crystal  space group  theory  energy above the ground-state hull [meV per atom]  atomization energy per atom [eV/atom]  density ρ [g/cc]  SOC-corrected formation energy [eV/atom]
W2AgLaO8  C2/m  r²SCAN  0.0  6.25  7.43  -2.453